DFT results

With EAM (force field), we obtain for Co2Pt4AuNi (P4mm) a bulk modulus of 216 GPa.
Calculations on FePtAl2 (P4/mmm) with HSE06 (remark: without LO-TO splitting) yield a top optical phonon of 475 cm⁻¹.